Computed values

crystal  space group  system  method  surface relaxation Δz of the outer Ni atoms (relative to the slab center, outward positive) [Å]  surface relaxation Δz of the outer Sb atoms (relative to the slab center, outward positive) [Å]
Sr2Ni4InSb3(112) slab  #115  outermost layer NiSb, subsurface Sr2Ni2InSb  r2SCAN  -0.35  -0.08